DFT results

| crystal | symmetry | system | functional | result | measured |
|---|---|---|---|---|---|
| GaAg<sub>2</sub>BO<sub>4</sub> | #82 | +1.5% biaxial strain parallel to (001) | DFT-LDA | cell volume per atom 10.8 A^3/atom | - |
| Al<sub>3</sub>Au<sub>4</sub> | #139 | under +1.8% shear between [110] and [001] | HISS | density of states within about 0.2 eV of the Fermi energy 0.092 states/eV per atom; strain energy per atom 0.973 meV atom⁻¹; shear stress component 1.065 GPa | - |
| nitratine (nitrate of soda) | #167 | - | mBJ | calculated minimum direct energy gap 5.599 eV | - |
| NaBO2 | Cc | - | GGA-PBEsol | frequency of the lowest Γ-point optical mode (negative values denote imaginary frequencies) 58.42 cm^-1; one-third of the trace of the high-frequency dielectric tensor 2.218; orientationally averaged refractive index in the long-wavelength limit 1.489 | NaBO2 (R-3c): refractive index 1.57 (at 589 nm, middle principal value) |